DFT results

Crystal & Space group & System & Theory & Remark & Result \\
\hline
SiO$_2$ glass of ordinary density modelled by the bond-switching method & - & reaction Si-O + H2O → Si-OH + H-O of one molecule with one Si-O bond, transition state for one 1.62 Å Si–O bond chosen for a low TS energy, attacked Si bonded to 4 O, leaving O bonded to 2 Si with a bond angle of 122° & r2SCAN+rVV10 & the glass is a bond-switching model; the attacked bond doesn't fully break & attacked-Si Bader charge 3.27 e; QTAIM charge of the leaving O atom -1.56 e; Bader charge on the O atom of the molecule -1.41 e; q$_{Bader}$(transferred H) 0.68 e \\
a rearranged form of fluorinated wurtzite ZnO(10-10), with F, after replacing 0.7 O per nm² by 2 F each & - & 1.34 nm² cell & r2SCAN+rVV10 & a rebuilt layer, which a real surface needn't reach & average Bader charge of added F bonded to 3 Zn, at least one of which lies more than 0.6 Å above it -0.79 e; average bond distance r(F–Zn) for added F located more than 0.6 Å below the topmost of its 3 bonded Zn 2.044 angstrom \\
GaInO$_4$Zn & P2/m & nitrogen substituting for oxygen complexed with a gallium antisite on the zinc site, cation-ordered cell, minimum-energy defect configuration for every charge state & HSE06 & the supercell may bias an open shell's anisotropy; not checked against measurements & formation energy relative to the unstrained crystal at -1.5% hydrostatic volume strain, charge +1, Fermi energy at the valence band edge 46 meV; formation energy relative to the unstrained crystal at +1.5% hydrostatic volume strain, charge +1, Fermi energy at the valence band edge -46 meV; formation energy at -2% (001) biaxial strain relative to the unstrained crystal, charge state +1, Fermi level at the valence band maximum -190 meV; formation energy at +2% (001) biaxial strain relative to the unstrained crystal, charge state +1, Fermi level at the valence band maximum 183 meV; change in defect formation energy at -1% strain under uniaxial stress along [100], charge state +1, Fermi level at the VBM -29 meV; change in defect formation energy at +1% strain under uniaxial stress along [100], charge state +1, Fermi level at the VBM 29 meV \\
amorphous InGaZnO_x (In/Ga/Zn molar ratio 4/2/3) & - & O atom (bonded to 3 In at 2.08 to 2.16 Å), quenched sample no. 3, free of defects & LAK on r2SCAN geometries & such values missed their lab check; a learned potential made the glass; the sign means little, as η is near 1 & ¹⁷O quadrupole coupling constant (C_Q) -3.29 MHz \\
reaction Ti(N(CH3)2)4(g) + 2 SiH3CH3(g) → TiSi2(s) + 4 CH3NCH2(g) + 4 H2(g) + 2 CH4(g) & - & - & ωB97M(2) with measured sublimation enthalpies and rev-vdW-DF2's formation energy of the solid & the same calculation in ωB97M-V missed its lab check & enthalpy change of the reaction at 298 K 3.34 eV \\
bare β-Si3N4(0001) & - & band of the rock of CH3 bonded to C (mixed with the rock of CH2 bonded to C and N; the 4th highest in wavenumber of 4 such; one mode per cell) at the reacting site after the step Hf(NEtMe)4 → Hf(NEtMe)3* + NEtMe*, 1.5 nm² cell & PBEsol & such values missed their lab check in r2SCAN+rVV10; the product may have lower forms & ν̃_harm 761 cm^-1 \\
single O atom inserted into amorphous Ru$_{70}$Ta$_{30}$ & - & averaged over supercells, no ZPE correction & PBEsol on rescaled r2SCAN geometries & not checked against measurements; a most stable site has a host atom moved to another place, and a lower one may have been missed; for H in metallic glasses such barriers are mostly above the measured ones; a learned potential made the glass & activation energy of the diffusion coefficient 1.93 eV \\
TaN(100) (cubic, clean, distorted) & - & F atom (bonded to Ta of the surface; F-surface Ta 1.91 Å; one of 3 alike) of reacted hexafluorobutadiene (split into C4F2 (on N and Ta) and 4 × F (on Ta)), adsorption density 0.65 nm⁻² & PBEsol ΔSCF on r2SCAN+rVV10 geometries & its lab check passed, but had no case like this; the thin slab distorts; the surface is metastable, as it has a lower form; the slab is probably too thin, so it may be 0.4 eV off; other products may be lower & F 1s binding energy (referenced to the Fermi level, calibrated to one measured line) 684.19 eV \\
amorphous In-Zn oxide (In:Zn = 1:3) & - & Zn atom (bonded to 4 O; 3.10 Å from the defect) at an O vacancy holding two H (charge +2; as one H on metal and a hydroxyl; the missing O was bonded to 2 In and 2 Zn; nearest metals Zn at 1.8 Å, Zn at 2.3 Å, In at 2.5 Å, In at 2.6 Å and Zn at 2.8 Å) & r2SCAN & such values missed their lab check; a learned potential made the glass & C_Q (e²qQ/h) of ⁶⁷Zn 16.9 MHz; quadrupolar asymmetry parameter η$_Q$ 0.68 \\
HF attack on a GeH(OH)$_2$-SiH$_3$ cluster representing SiGe with Ge–Si bond rupture in aqueous medium & - & 3 additional explicit H₂O, etchant at 1 mol L⁻¹, associative reaction path & ωB97M-V/C-PCM//B3LYP-D4 & this method missed its lab check; in ωB97M-V/SMD it lies below a neighboring minimum, so is no barrier from that side & G$_{rel}$ of the 1st TS (Ge–F formation with 2-fold H transfer, 25 °C, separated reactants as reference) 51.8 kJ mol⁻¹; G(TS3, 2 H transfers) − ΣG(isolated reactants) at 25 °C 158.9 kJ mol⁻¹ \\
gas-phase dissociation NHiPr → NiPr + H & - & parent molecule: isopropylaminyl radical & ωB97M-V//ωB97X-D3(BJ) & not checked against measurements & BDE at 0 K 3.63 eV \\
4H-CSi & - & missing carbon atom complexed with arsenic substituting for silicon, most stable geometry for each charge state & DD-r2SCAN & not checked against measurements & Ω$_{rel}$ at q = 0 1.4 Å3; rate of change of formation energy with (001) in-plane biaxial tensile strain at charge 0 11 meV/%; minimum ∂E$_{form}$/∂ε over orientations, uniaxial tension along [100] with lateral relaxation, charge state 0 -71 meV/%; strain sensitivity of the defect formation energy under [100] uniaxial tensile stress, signed maximum over orientations (q = 0) 156 meV/% \\
the gas-phase dissociative ionization e⁻ + SiS2 → SiS + S⁺ + 2 e⁻ & - & - & CCSD(T)//ωB97X-D3(BJ) & not checked against measurements & thermodynamic threshold energy at 0 K 13.59 eV \\
intralayer S interstitial in freestanding monolayer 2H-MoS$_2$ under 4% biaxial tensile strain & - & - & r2SCAN+rVV10 & - & favoured charge state q for E$_F$ in the middle of the gap 0.00 e \\
gaseous Mg(allyl)2 & - & name: bis(allyl)magnesium & ωB97X-D3(BJ) & - & zero-point energy 3.751 eV \\
Σ75 (7-51)[11-2] symmetric tilt grain boundary in fcc Ir & - & - & RPBE & not checked against measurements & work of separation, W$_{sep}$ 3.80 J m-2 \\
gas-phase reaction [Zn(NiPr2)2]2 → 2 Zn(NiPr2)2 & - & - & a collision-limit estimate on PBE0-D3(BJ) & not checked against measurements; at the collision or kT/h limit & upper-bound log10 k(p→∞) at 200 °C, with k in s⁻¹ 13.0 \\
removal of one fluorine atom from an isolated CoHF molecule to leave CoH & - & - & PBE0-D3(BJ)//ωB97X-D3(BJ) & not checked against measurements & BDE at 0 K 4.93 eV \\
aqueous complexation reaction [In(H$_2$O)$_6$]³⁺ + C$_2$H$_3$O$_2$⁻ = [In(C$_2$H$_3$O$_2$)(H$_2$O)$_5$]²⁺ + H$_2$O & - & ligand, in any protonation state: acetate & ωB97M-V/C-PCM//B3LYP-D4 with no outer waters & the same calculation in ωB97M-V/SMD missed its lab check & log10 of the stability constant at 25 °C 21.5 \\
polar orthorhombic (Pca21) ZrO$_2$ with Y on 6.25% of the cation sites and compensating vacancies on 1.56% of the O sites & - & (001) film with ε$_{xx}$ = ε$_{yy}$ = +3% in the film plane, one quasirandom Zr$_{30}$Y$_2$O$_{63}$ supercell, monodomain, index 1 for the long axis, index 3 for the polarization direction relative to fluorite & r2SCAN+rVV10 & - & e33 (clamped-ion) 0.53 C/m2; ion-relaxation contribution to e33 -2.94 C/m2; elastic stiffness coefficient C33, clamped-ion contribution 386 GPa \\
HfO$_2$/SiO$_2$ (both amorphous) between (001)-oriented TiN electrodes with O added at an areal density of 1.7 nm⁻² & - & Ti atom (bonded to 5 N at 1.91 to 2.21 Å; 2.0 Å from the defect's centre; in the electrode's outer plane against the amorphous HfO2) at an O vacancy (2.1 Å into the amorphous HfO2 from the electrode's outer plane) in a stack & r2SCAN ΔSCF & atoms' shifts narrowly missed their lab check; one small model of the interface; includes a wider rearrangement of the stack; atoms move off their sites & Ti 2p3/2 binding energy relative to the Fermi level, calibrated to one measured line 455.42 eV; E$_B$(Ti 2p) − mean E$_B$(Ti 2p, defect-free electrode interior) 0.29 eV \\
m-HfO$_2$ & - & interstitial phosphorus atom & r2SCAN with HSE06 band edges & a lower state may be missing & zero-phonon line for hole capture in charge state -3 3.94 eV; lattice reorganization energy λ (h⁺ capture, initial q = -3) 1.08 eV; mean phonon energy ħω for hole capture at q = -3 48 meV; lower bound on the Huang–Rhys factor S for hole capture in charge state -3 22.2; classical barrier ΔE$_b$ for non-radiative hole capture in the -3 charge state 1.91 eV; emission bandwidth at 300 K for hole capture by a center of charge -3 0.63 eV \\
gaseous Si(nBu)F3 & - & name: butyltrifluorosilane & binary-encounter-Bethe (BEB) theory on Hartree-Fock orbitals with an ωB97M-V threshold & not checked against measurements & electron-impact total ionization cross section (TICS) at 12 eV 0.0537 Å²; electron-impact total ionization cross section (TICS) at 15 eV 0.680 Å²; electron-impact total ionization cross section (TICS) at 20 eV 3.05 Å²; electron-impact total ionization cross section (TICS) at 30 eV 7.95 Å²; electron-impact total ionization cross section (TICS) at 50 eV 12.8 Å²; electron-impact total ionization cross section (TICS) at 70 eV 14.3 Å² \\
a-HfO$_2$ with Ru(0001) top and bottom electrodes & - & Ru atom (bonded to 12 Ru at 2.64 to 2.71 Å; 4.2 Å into the electrode from the electrode's outer plane) in a stack & LAK ΔSCF on r2SCAN geometries & atoms' shifts narrowly missed their lab check; one small model of the interface; the stack has a lower, rebuilt form & Ru 3d XPS binding energy difference (solid vs. Fermi level minus gas-phase RuO$_4$ vs. vacuum level) -15.25 eV; Ru 3d binding energy shift relative to the average peak position in the electrode interior -0.01 eV \\